DFT results

Within AMSET (on r2SCAN's bands), zircon lutetium orthovanadate is found to have an electron mobility in the photodiode of 12.6 cm² V⁻¹ s⁻¹ and a photodiode hole mobility μh of 0.9 cm² V⁻¹ s⁻¹.
Within AMSET (on HSE06's bands), tetragonal germanium dioxide is found to have an electron mobility in the photodiode of 371.0 cm² V⁻¹ s⁻¹ and a photodiode hole mobility μh of 39.8 cm² V⁻¹ s⁻¹.
monoclinic germanium ditelluride (GeTe₂) in P2₁/c was studied in AMSET (on r2SCAN's bands), where its electron mobility in the photodiode equals 20.7 cm² V⁻¹ s⁻¹ and its photodiode hole mobility μh equals 36.6 cm² V⁻¹ s⁻¹.
Within AMSET (on r2SCAN's bands), monoclinic Sb₂AsS₂ in C2/m is found to have an electron mobility in the photodiode of 138.3 cm² V⁻¹ s⁻¹ and a photodiode hole mobility μh of 67.8 cm² V⁻¹ s⁻¹.
monoclinic ScVTe₂O₈ in P2₁/c was studied in AMSET (on r2SCAN's bands), where its electron mobility in the photodiode equals 3.0 cm² V⁻¹ s⁻¹ and its photodiode hole mobility μh equals 0.8 cm² V⁻¹ s⁻¹.
Within AMSET (on r2SCAN's bands), orthorhombic Ca₂ZrO₄ in Pbam is found to have an electron mobility in the photodiode of 23.6 cm² V⁻¹ s⁻¹ and a photodiode hole mobility μh of 4.4 cm² V⁻¹ s⁻¹.
pyrochlore lanthanum stannate was studied in AMSET (on r2SCAN's bands), where its electron mobility in the photodiode equals 85.1 cm² V⁻¹ s⁻¹ and its photodiode hole mobility μh equals 7.4 cm² V⁻¹ s⁻¹.
monoclinic Mg₂HgTe₃ in Cc was studied in AMSET (on r2SCAN's bands), where its electron mobility in the photodiode equals 142.9 cm² V⁻¹ s⁻¹ and its photodiode hole mobility μh equals 17.0 cm² V⁻¹ s⁻¹.
monoclinic Ca₂Ge₃O₈ in C2/m (wavelength: 193, thickness: 2000, diameter: 80, bias: 5, gap: G0W0, bands: semilocal) was studied in AMSET (on r2SCAN's bands), where its electron mobility in the photodiode equals 122.5 cm² V⁻¹ s⁻¹ and its photodiode hole mobility μh equals 4.0 cm² V⁻¹ s⁻¹.
Within AMSET (on HSE06's bands), orthorhombic Tl₂Cu₂SnTe₄ in Fmm2 (wavelength: 630, thickness: 500, diameter: 5, bias: 0, gap: HSE06, bands: hse06) is found to have an electron mobility in the photodiode of 118.4 cm² V⁻¹ s⁻¹ and a photodiode hole mobility μh of 32.8 cm² V⁻¹ s⁻¹.
monoclinic monocalcium aluminate (CaAl₂O₄) in P2₁ (wavelength: 193, thickness: 2000, diameter: 80, bias: 5, gap: HSE06, bands: semilocal) was studied in AMSET (on r2SCAN's bands), where its electron mobility in the photodiode equals 32.6 cm² V⁻¹ s⁻¹ and its photodiode hole mobility μh equals 0.8 cm² V⁻¹ s⁻¹.
tetragonal Zn₃BeS₄ in I4̄2m (wavelength: 355, thickness: 2000, diameter: 50, bias: 3, gap: HSE06, bands: semilocal) was studied in AMSET (on r2SCAN's bands), where its electron mobility in the photodiode equals 240.3 cm² V⁻¹ s⁻¹ and its photodiode hole mobility μh equals 37.1 cm² V⁻¹ s⁻¹.
Within AMSET (on r2SCAN's bands), P2Se3 in P21/c is found to have an electron mobility in the photodiode of 31.3 cm² V⁻¹ s⁻¹ and a photodiode hole mobility μh of 16.3 cm² V⁻¹ s⁻¹.
Within AMSET (on r2SCAN's bands), orthorhombic tin disulfide (SnS₂) in Fdd2 is found to have an electron mobility in the photodiode of 43.4 cm² V⁻¹ s⁻¹ and a photodiode hole mobility μh of 0.5 cm² V⁻¹ s⁻¹.
triclinic KAg₃TeSe in P1̄ (wavelength: 780, thickness: 2000, diameter: 20, bias: 3, gap: HSE06, bands: semilocal, electron mobility: 600) was studied in a device simulation on DFT inputs (remark: with an input set by hand), where its electron mobility in the photodiode equals 600.0 cm² V⁻¹ s⁻¹.
Within AMSET (on r2SCAN's bands), trigonal AlSiCN in P3m1 is found to have an electron mobility in the photodiode of 622.8 cm² V⁻¹ s⁻¹ and a photodiode hole mobility μh of 133.3 cm² V⁻¹ s⁻¹.
tetragonal AgCuHgSiS₄ in I4̄ (wavelength: 850, thickness: 800, diameter: 10, bias: 2.8, gap: HSE06, bands: hse06, shift: -0.42) was studied in AMSET (on HSE06's bands) (remark: with an input set by hand), where its electron mobility in the photodiode equals 121.3 cm² V⁻¹ s⁻¹ and its photodiode hole mobility μh equals 10.4 cm² V⁻¹ s⁻¹.
monoclinic ZnIn₂TeS₃ in P2/m was studied in AMSET (on HSE06's bands), where its electron mobility in the photodiode equals 181.0 cm² V⁻¹ s⁻¹ and its photodiode hole mobility μh equals 40.8 cm² V⁻¹ s⁻¹.
Within AMSET (on r2SCAN's bands), KSbP2Se6 in P21 is found to have an electron mobility in the photodiode of 1.8 cm² V⁻¹ s⁻¹ and a photodiode hole mobility μh of 2.3 cm² V⁻¹ s⁻¹.
Te2O5 in P21 was studied in AMSET (on r2SCAN's bands), where its electron mobility in the photodiode equals 11.1 cm² V⁻¹ s⁻¹ and its photodiode hole mobility μh equals 2.2 cm² V⁻¹ s⁻¹.
Within AMSET (on r2SCAN's bands), chalcopyrite zinc silicon phosphide in I4̄2d is found to have an electron mobility in the photodiode of 544.1 cm² V⁻¹ s⁻¹ and a photodiode hole mobility μh of 355.7 cm² V⁻¹ s⁻¹.
Within AMSET (on r2SCAN's bands), orthorhombic barium disilicate (BaSi₂O₅) in Pnma is found to have an electron mobility in the photodiode of 17.9 cm² V⁻¹ s⁻¹ and a photodiode hole mobility μh of 0.6 cm² V⁻¹ s⁻¹.
RaNiS2 in Cmcm was studied in AMSET (on r2SCAN+U's bands), where its electron mobility in the photodiode equals 13.1 cm² V⁻¹ s⁻¹ and its photodiode hole mobility μh equals 1.4 cm² V⁻¹ s⁻¹.
Sr3Sb2Te2S4 in R-3m was studied in AMSET (on r2SCAN's bands), where its electron mobility in the photodiode equals 63.1 cm² V⁻¹ s⁻¹ and its photodiode hole mobility μh equals 4.4 cm² V⁻¹ s⁻¹.